compound; system; method; remark; result
amorphous phase of Si4O5N2; one H2 molecule, at the bottleneck of one simulation cell, within a ring of 6 Si, 3 N and 3 O, centered 2.02 Å from the nearest atom of the unperturbed glass, shortest contact H···O 2.31 Å; rev-vdW-DF2 on r2SCAN+rVV10 geometries; "not checked against measurements; a learned potential made the glass"; "E_TS − E_gas for permeation (TS: highest point of the easiest path through the glass, gas: free-gas reference state) 0.54 eV; activation energy for diffusion, from the most stable site to the top of the easiest path through the glass 0.71 eV"
OSG (SiCOH) with one methyl group per three Si atoms (modeled as Si30C10O55H30); one Kr atom, at the bottleneck of one simulation cell, centered 1.07 Å from the nearest atom of the unperturbed glass, shortest guest–host contact Kr···H 2.66 Å; r2SCAN on r2SCAN+rVV10 geometries; "not checked against measurements; the glass is a bond-switching model"; "E_TS − E_gas for permeation (TS: highest point of the easiest path through the glass, gas: free-gas reference state) 0.73 eV; activation energy for diffusion, from the most stable site to the top of the easiest path through the glass 0.77 eV"
densified glassy SiO2; one Ne atom, at the bottleneck of one simulation cell, within a ring of 7 Si and 7 O, centered 2.06 Å from the nearest atom of the unperturbed glass, shortest contact Ne···O 2.30 Å; rev-vdW-DF2 on r2SCAN+rVV10 geometries; "not checked against measurements; the glass is a bond-switching model"; "E_TS − E_gas for permeation (TS: highest point of the easiest path through the glass, gas: free-gas reference state) 1.04 eV; activation energy for diffusion, from the most stable site to the top of the easiest path through the glass 1.08 eV"
amorphous SiO2 with one OH group to six Si (modelled as Si36O75H6); one Kr atom, at one cell's bottleneck, in a ring of 10 Si and 10 O atoms, centred 0.55 Å from the nearest atom of the undisturbed glass, closest contact Kr to H 2.52 Å; r2SCAN on r2SCAN+rVV10 geometries; "not checked against measurements; the glass is a bond-switching model"; "E_TS − E_gas for permeation (TS: highest point of the easiest path through the glass, gas: free-gas reference state) 2.53 eV; activation energy for diffusion, from the most stable site to the top of the easiest path through the glass 2.58 eV"
amorphous hydrogenated silicon carbonitride (a-SiCN:H) containing 39 at.% hydrogen (Si36N22C28H54 model); one H2 molecule, bottleneck of one cell, d(center–nearest atom) = 2.03 Å in the unperturbed host, guest–host d_min = 2.22 Å for H···H; rev-vdW-DF2 on r2SCAN+rVV10 geometries; "not checked against measurements; the glass is a bond-switching model"; "E_TS − E_gas for permeation (TS: highest point of the easiest path through the glass, gas: free-gas reference state) 0.05 eV; activation energy for diffusion, from the most stable site to the top of the easiest path through the glass 0.19 eV"
porous carbon-doped oxide (SiCOH) with a methyl-to-silicon ratio of 2:3 (Si27C18O45H54 supercell); one H2O molecule, bottleneck of one cell, d(center–nearest atom) = 2.62 Å in the unperturbed host, guest–host d_min = 2.50 Å for H···H; r2SCAN on r2SCAN+rVV10 geometries; "the same calculation in r2SCAN+rVV10 missed its lab check on average over such films; the glass is a bond-switching model; one of the path's saddles is unconfirmed, so the barrier may be too low"; "E_TS − E_gas for permeation (TS: highest point of the easiest path through the glass, gas: free-gas reference state) -0.15 eV; activation energy for diffusion, from the most stable site to the top of the easiest path through the glass 0.24 eV"
hydrogenated amorphous carbon with 36 atomic percent hydrogen (simulated as C96H54); one CO molecule, at the bottleneck of one simulation cell, centered 1.75 Å from the nearest atom of the unperturbed glass, shortest guest–host contact O···H 1.78 Å; r2SCAN+rVV10; "not checked against measurements; the glass is a bond-switching model; for the intact gas, which may also react with the glass"; "E_TS − E_gas for permeation (TS: highest point of the easiest path through the glass, gas: free-gas reference state) 1.89 eV; activation energy for diffusion, from the most stable site to the top of the easiest path through the glass 2.22 eV; ΔE_ZPE for the barrier to permeation 0.07 eV"
P-doped amorphous SiO2 (PSG) with eight Si atoms for every P atom (simulation cell Si32P4O74); one Ar atom, at the bottleneck of one simulation cell, within a ring of 9 Si and 9 O, centered 1.56 Å from the nearest atom of the unperturbed glass, shortest contact Ar···O 2.63 Å; PBE0-D3(BJ) on r2SCAN+rVV10 geometries; "not checked against measurements; the glass is a bond-switching model"; "E_TS − E_gas for permeation (TS: highest point of the easiest path through the glass, gas: free-gas reference state) 1.56 eV; activation energy for diffusion, from the most stable site to the top of the easiest path through the glass 1.81 eV"